DFT results

HSE06 predicts that lead-site chromium in Pb₂ZrTiO₆ in R3m, #160 (on the 3a site with 9 O neighbours at a mean 2.77 Å, with the pure elements as reservoirs) (remark: a lower state may be missing; a hybrid suits this metal reservoir poorly; not checked against measurements) has a ΔH_f (E_F = E_VBM + E_g/2) of -1.00 eV, a favored charge state for the Fermi level at the gap center of 0.00 e, a defect formation energy ΔH_D,q (q = +3, E_F = E_V) of -5.24 eV, a defect formation energy ΔH_D,q (q = +1, E_F = E_V) of -2.87 eV, a defect formation energy ΔH_D,q (q = 0, E_F = E_V) of -1.00 eV and a defect formation energy ΔH_D,q (q = -1, E_F = E_V) of 2.06 eV.

HSE06 predicts that an iron interstitial defect in alpha-Sb₂Te₃ (with the pure elements as reservoirs) (remark: an unsure finite-size correction; a lower state may be missing; a hybrid suits this metal reservoir poorly; not checked against measurements) has a ΔH_f (E_F = E_VBM + E_g/2) of 0.68 eV, a favored charge state for the Fermi level at the gap center of 2 e, a defect formation energy ΔH_D,q (q = +2, E_F = E_V) of 0.20 eV and a defect formation energy ΔH_D,q (q = +1, E_F = E_V) of 0.62 eV.

rev-vdW-DF2 with HSE06 band edges predicts that phosphorus-site germanium in Ga₃AlP₄ in P4̄3m, #215 (an ordered alloy, with the pure elements as reservoirs) (remark: not checked against measurements) has a ΔH_f (E_F = E_VBM + E_g/2) of 1.45 eV and a favored charge state for the Fermi level at the gap center of -1 e.

rev-vdW-DF2 with HSE06 band edges gives sulfur-site oxygen in galena (PbS) in Fm3̄m, #225 (with the pure elements as reservoirs) (remark: not checked against measurements) a ΔH_f (E_F = E_VBM + E_g/2) of -0.48 eV and a favored charge state for the Fermi level at the gap center of 0.00 e.

HSE06 gives Nb on Zn's site in MgZnSe2 in P-4m2 (an ordered alloy, with the pure elements as reservoirs) (remark: a hybrid suits this metal reservoir poorly; not checked against measurements) a ΔH_f (E_F = E_VBM + E_g/2) of 1.46 eV, a favored charge state for the Fermi level at the gap center of 1 e, a defect formation energy ΔH_D,q (q = +3, E_F = E_V) of -0.86 eV, a defect formation energy ΔH_D,q (q = +2, E_F = E_V) of -0.74 eV, a defect formation energy ΔH_D,q (q = +1, E_F = E_V) of -0.01 eV and a defect formation energy ΔH_D,q (q = 0, E_F = E_V) of 2.44 eV.

HSE06 predicts that a potassium interstitial defect in cubic SrTiO₃ (with the pure elements as reservoirs) (remark: a lower state may be missing; not checked against measurements) has a ΔH_f (E_F = E_VBM + E_g/2) of 4.48 eV, a favored charge state for the Fermi level at the gap center of 1 e and a defect formation energy ΔH_D,q (q = +1, E_F = E_V) of 2.81 eV.

rev-vdW-DF2 with HSE06 band edges predicts that indium-site rhenium in InSb (with the pure elements as reservoirs) (remark: an unsure finite-size correction; not checked against measurements) has a ΔH_f (E_F = E_VBM + E_g/2) of 3.29 eV and a favored charge state for the Fermi level at the gap center of 0.00 e.

r2SCAN+rVV10 with HSE06 band edges predicts that cadmium-site tin in CdTe (with the pure elements as reservoirs) (remark: not checked against measurements) has a ΔH_f (E_F = E_VBM + E_g/2) of 1.38 eV and a favored charge state for the Fermi level at the gap center of 1 e.

HSE06 gives a chlorine interstitial defect in cubic La₂O₃ (with the pure elements as reservoirs) (remark: a lower state may be missing; the guest may have taken a host atom's site; not checked against measurements) a ΔH_f (E_F = E_VBM + E_g/2) of 0.29 eV, a favored charge state for the Fermi level at the gap center of -1 e and a defect formation energy ΔH_D,q (q = -1, E_F = E_V) of 2.76 eV.

HSE06 gives indium-site sodium in InAl₃As₄ in P4̄3m, #215 (an ordered alloy, with the pure elements as reservoirs) (remark: not checked against measurements) a ΔH_f (E_F = E_VBM + E_g/2) of 1.85 eV, a favored charge state for the Fermi level at the gap center of -2 e, a defect formation energy ΔH_D,q (q = 0, E_F = E_V) of 2.58 eV and a defect formation energy ΔH_D,q (q = -2, E_F = E_V) of 4.00 eV.

r2SCAN with HSE06 band edges gives barium-site scandium in tetragonal BaTiO₃ (with the pure elements as reservoirs) (remark: the perfect host is probably unstable at 0 K; not checked against measurements) a ΔH_f (E_F = E_VBM + E_g/2) of -0.97 eV and a favored charge state for the Fermi level at the gap center of 1 e.

rev-vdW-DF2 with HSE06 band edges gives a lithium interstitial defect in B₄C in Cm, #8 (with the pure elements as reservoirs) (remark: a lower state may be missing; not checked against measurements) a ΔH_f (E_F = E_VBM + E_g/2) of 0.81 eV and a favored charge state for the Fermi level at the gap center of 1 e.

HSE06 gives lithium-site iridium in rhombohedral LiNbO₃ in R3c, #161 (with the pure elements as reservoirs) (remark: a hybrid suits this metal reservoir poorly; not checked against measurements) a ΔH_f (E_F = E_VBM + E_g/2) of 3.04 eV, a favored charge state for the Fermi level at the gap center of 2 e, a defect formation energy ΔH_D,q (q = +5, E_F = E_V) of -7.38 eV, a defect formation energy ΔH_D,q (q = +4, E_F = E_V) of -6.17 eV, a defect formation energy ΔH_D,q (q = +3, E_F = E_V) of -4.35 eV and a defect formation energy ΔH_D,q (q = +2, E_F = E_V) of -2.09 eV.

r2SCAN with HSE06 band edges predicts that germanium-site rhodium in rutile GeO₂ (with the pure elements as reservoirs) (remark: not checked against measurements) has a ΔH_f (E_F = E_VBM + E_g/2) of 3.07 eV and a favored charge state for the Fermi level at the gap center of 0.00 e.

r2SCAN with HSE06 band edges gives an argon interstitial defect in HfZrO₄ in Cmmm, #65 (with the pure elements as reservoirs) (remark: a lower state may be missing; not checked against measurements) a ΔH_f (E_F = E_VBM + E_g/2) of 6.18 eV and a favored charge state for the Fermi level at the gap center of 0.00 e.

r2SCAN+rVV10 with HSE06 band edges gives antimony-site chromium in BiSbTe₃ in P2/m, #10 (an ordered alloy, with the pure elements as reservoirs) (remark: an unsure finite-size correction; not checked against measurements) a ΔH_f (E_F = E_VBM + E_g/2) of -0.40 eV and a favored charge state for the Fermi level at the gap center of 0.00 e.

rev-vdW-DF2 with HSE06 band edges gives a platinum interstitial defect in Zn₄SeS₃ in P4̄3m, #215 (an ordered alloy, with the pure elements as reservoirs) (remark: a lower state may be missing; not checked against measurements) a ΔH_f (E_F = E_VBM + E_g/2) of 2.45 eV and a favored charge state for the Fermi level at the gap center of 0.00 e.

rev-vdW-DF2 with HSE06 band edges predicts that a palladium interstitial defect in ScAl₇N₈ in Cm, #8 (an ordered alloy, with the pure elements as reservoirs) (remark: a lower state may be missing; not converged with the cell's size; not checked against measurements) has a ΔH_f (E_F = E_VBM + E_g/2) of 5.09 eV and a favored charge state for the Fermi level at the gap center of 0.00 e.

r2SCAN with HSE06 band edges predicts that aluminum-site silicon in GaAl₃P₄ in P4̄3m, #215 (an ordered alloy, with the pure elements as reservoirs) (remark: not checked against measurements) has a ΔH_f (E_F = E_VBM + E_g/2) of 1.06 eV and a favored charge state for the Fermi level at the gap center of 1 e.

HSE06 gives aluminum-site niobium in luzonite Ga₃AlAs₄ in P4̄3m, #215 (an ordered alloy, with the pure elements as reservoirs) (remark: a hybrid suits this metal reservoir poorly; not checked against measurements) a ΔH_f (E_F = E_VBM + E_g/2) of 2.04 eV, a favored charge state for the Fermi level at the gap center of 0.00 e, a defect formation energy ΔH_D,q (q = +1, E_F = E_V) of 1.65 eV and a defect formation energy ΔH_D,q (q = 0, E_F = E_V) of 2.04 eV.

r2SCAN with HSE06 band edges predicts that zinc-site phosphorus in MgZn₇Se₈ in F4̄3m, #216 (an ordered alloy, on the 24g site with 4 Se neighbours at a mean 2.46 Å, with the pure elements as reservoirs) (remark: not checked against measurements) has a ΔH_f (E_F = E_VBM + E_g/2) of 3.58 eV and a favored charge state for the Fermi level at the gap center of 1 e.

r2SCAN with HSE06 band edges predicts that silicon-site iron in Si₂CN₄ in Aea2, #41 (with the pure elements as reservoirs) (remark: not checked against measurements) has a ΔH_f (E_F = E_VBM + E_g/2) of 3.49 eV and a favored charge state for the Fermi level at the gap center of -1 e.

rev-vdW-DF2 with HSE06 band edges gives gallium-site niobium in GaAlSb₂ in P4̄m2, #115 (an ordered alloy, with the pure elements as reservoirs) (remark: not checked against measurements) a ΔH_f (E_F = E_VBM + E_g/2) of 2.50 eV and a favored charge state for the Fermi level at the gap center of 0.00 e.

r2SCAN with HSE06 band edges predicts that a chlorine interstitial defect in zircon-type ZrSiO₄ (with the pure elements as reservoirs) (remark: a lower state may be missing; not checked against measurements) has a ΔH_f (E_F = E_VBM + E_g/2) of 5.34 eV and a favored charge state for the Fermi level at the gap center of -1 e.

HSE06 gives aluminum-site erbium in zincblende AlP in F4̄3m, #216 (with the pure elements as reservoirs) (remark: the guest's 4f shell is frozen; not checked against measurements) a ΔH_f (E_F = E_VBM + E_g/2) of 0.07 eV, a favored charge state for the Fermi level at the gap center of 0.00 e and a defect formation energy ΔH_D,q (q = 0, E_F = E_V) of 0.07 eV.

r2SCAN+rVV10 with HSE06 band edges predicts that H on Sb's site in Al4Sb3As in P-43m (an ordered alloy, with the pure elements as reservoirs) (remark: not checked against measurements) has a ΔH_f (E_F = E_VBM + E_g/2) of 2.80 eV and a favored charge state for the Fermi level at the gap center of 0.00 e.

r2SCAN+rVV10 with HSE06 band edges predicts that B on Sb's site in Al2SbAs in P-4m2 (an ordered alloy, with the pure elements as reservoirs) (remark: not checked against measurements) has a ΔH_f (E_F = E_VBM + E_g/2) of 2.54 eV and a favored charge state for the Fermi level at the gap center of -2 e.

HSE06 gives a palladium interstitial defect in As₂Se₃ in C2/m, #12 (with the pure elements as reservoirs) (remark: a lower state may be missing; a hybrid suits this metal reservoir poorly; not checked against measurements) a ΔH_f (E_F = E_VBM + E_g/2) of -0.10 eV, a favored charge state for the Fermi level at the gap center of 0.00 e, a defect formation energy ΔH_D,q (q = +2, E_F = E_V) of -0.47 eV and a defect formation energy ΔH_D,q (q = 0, E_F = E_V) of -0.10 eV.

HSE06 predicts that an oxygen interstitial defect in Al₈SbAs₇ in F4̄3m, #216 (an ordered alloy, with the pure elements as reservoirs) (remark: a lower state may be missing; not checked against measurements) has a ΔH_f (E_F = E_VBM + E_g/2) of -2.11 eV, a favored charge state for the Fermi level at the gap center of -2 e, a defect formation energy ΔH_D,q (q = +1, E_F = E_V) of -1.74 eV, a defect formation energy ΔH_D,q (q = 0, E_F = E_V) of -1.56 eV, a defect formation energy ΔH_D,q (q = -1, E_F = E_V) of -1.18 eV and a defect formation energy ΔH_D,q (q = -2, E_F = E_V) of -0.45 eV.

r2SCAN with HSE06 band edges gives titanium-site manganese in tetragonal perovskite PbTiO₃ (with the pure elements as reservoirs) (remark: not checked against measurements) a ΔH_f (E_F = E_VBM + E_g/2) of 4.42 eV and a favored charge state for the Fermi level at the gap center of -1 e.

HSE06 predicts that selenium-site oxygen in MgZn₃Se₄ in P4̄3m, #215 (an ordered alloy, with the pure elements as reservoirs) (remark: not checked against measurements) has a ΔH_f (E_F = E_VBM + E_g/2) of -0.71 eV, a favored charge state for the Fermi level at the gap center of 0.00 e and a defect formation energy ΔH_D,q (q = 0, E_F = E_V) of -0.71 eV.

rev-vdW-DF2 with HSE06 band edges gives I on S's site in Ge4Se3S in P-1 (an ordered alloy, with the pure elements as reservoirs) (remark: not converged with the cell's size; not checked against measurements) a ΔH_f (E_F = E_VBM + E_g/2) of 0.94 eV and a favored charge state for the Fermi level at the gap center of 1 e.